First-principles data

Formula	Space group	System	Functional	Result
LuGa2Al2 intermetallic	I4/mmm	+2% biaxial strain in the (001) plane	AM05	near-Fermi-level density of states (DOS, window half-width ≈ 0.2 eV) 0.462 states/eV per atom
FeCoPt intermetallic	P63/mmc	at 6 GPa	DFT (r2SCAN)	near-Fermi-level density of states (DOS, window half-width ≈ 0.2 eV) 0.276 states/eV per atom; spin polarization near EF -7.19 %; largest on-site spin moment 3.058 Bohr magnetons
Pt4Au3	R3	-	hybrid DFT (HSE06)	near-Fermi-level density of states (DOS, window half-width ≈ 0.2 eV) 0.441 states/eV per atom
LaIrGa2 intermetallic	Cmcm	-	rev-vdW-DF2	near-Fermi-level density of states (DOS, window half-width ≈ 0.2 eV) 0.642 states/eV per atom